First-principles data

Crystal, Symmetry, Method, Remark, Energy of formation [eV per atom]
Hf2RhGa, Pmmm, r²SCAN, doubtful: it includes the strain energy of another functional's geometry, -0.62